Calculated properties

When Ca5Al2Si2N8 in Pbcn, No. 60 is calculated with r²SCAN, the maximum polar-mode LO frequency ω_LO is 992 1/cm.
We ran r2SCAN+U and HSE06 on MnSiO3 in Pbcn and found that its maximum polar-mode LO frequency ω_LO is 1110 1/cm.
We ran r2SCAN and r2SCAN+rVV10 on copper tantalum niobium telluride (Cu6TaNbTe8) in P-4m2, No. 115 and found that its maximum polar-mode LO frequency ω_LO is 267 1/cm.
When scandium tungsten oxide (Sc6WO12) in R-3, No. 148 is calculated with r²SCAN, the maximum polar-mode LO frequency ω_LO is 771 1/cm.
When potassium pentavanadate in P31m, No. 157 is calculated with r²SCAN, the maximum polar-mode LO frequency ω_LO is 1056 1/cm.
When yttrium silver oxide (Y3AgO6) in P-1, No. 2 is calculated with r²SCAN, the maximum polar-mode LO frequency ω_LO is 655 1/cm.
When FeSi-type ruthenium monosilicide in P2_13, No. 198 is calculated with r²SCAN, the maximum polar-mode LO frequency ω_LO is 466 1/cm.
When beta-copper(I) tetraiodomercurate(II) is calculated with r2SCAN and r2SCAN+rVV10, the maximum polar-mode LO frequency ω_LO is 142 1/cm.
When MnSbO4 in Cmmm, No. 65 is calculated with r2SCAN+U and HSE06, the maximum polar-mode LO frequency ω_LO is 804 1/cm.
We ran r2SCAN and r2SCAN+rVV10 on rubidium cadmium bromide in Pnma, No. 62 and found that its maximum polar-mode LO frequency ω_LO is 185 1/cm.
When MoO(PO4) in P4/n, No. 85 is calculated with r2SCAN+U+rVV10 and HSE06, the maximum polar-mode LO frequency ω_LO is 1212 1/cm.
When KSb2(PO4)(SO4)2 in P-1 is calculated with r²SCAN, the maximum polar-mode LO frequency ω_LO is 1285 1/cm.